First-principles data

Crystal	Symmetry	Functional	Colour parameter L*	a* value	Colour coordinate b*	Chroma C*
Co4NbTi5	P4/mmm	r2SCAN	76	2	-4	4
Au6MgSc	C2/m	r2SCAN	82	0.00	6	6
Pt2MnMo	P4/mmm	r2SCAN	82	1	-2	2
Au15Pd	P-6m2	r2SCAN	80	5	6	8